Simulation summary

Crystal & System & Functional & Remark & Standard Gibbs energy change (ΔG°, 25 °C) [kJ/mol] \\
\hline
aqueous conversion of [ReO3(C2H4O2)(OH)] (distorted trigonal bipyramidal, singlet, ligand bound by 1 carboxyl O, protonated at carboxyl O) to [ReO3(C2H3O2)] (trigonal bipyramidal, singlet, ligand bound by 2 carboxyl O) & balanced by liquid water; ligand, in any protonation state: acetate & PBE0-D3(BJ)/SMD//B3LYP-D4 with no outer waters & not checked against measurements & 10.1 \\
the aqueous conversion of [Cu(NH3)4(H2O)]³⁺ (square pyramidal, singlet) to [Cu(NH3)4(H2O)2]³⁺ (octahedral, singlet) & balanced by liquid water & r2SCAN-D4/SMD//B3LYP-D4 with no outer waters & not checked against measurements & -6.2 \\
the aqueous conversion of [Ce(C2H3O2)3(H2O)4] (distorted tricapped trigonal prismatic, doublet, ligand bound by 5 carboxyl O) to [Ce(C2H3O2)3(H2O)5] (square antiprismatic, doublet, ligand bound by 3 carboxyl O) & balanced by liquid water; ligand, in any protonation state: acetate & PBE0-D3(BJ)/SMD//B3LYP-D4 with no outer waters & not checked against measurements & 2.4 \\
aqueous conversion of [GeF(H2O)2]⁺ (trigonal pyramidal, singlet) to [GeF(H2O)4]⁺ (square pyramidal, singlet) & reaction balanced with liquid water & LC-ωPBE-D3(BJ)/SMD//B3LYP-D4 with no outer waters & not checked against measurements & 28.7 \\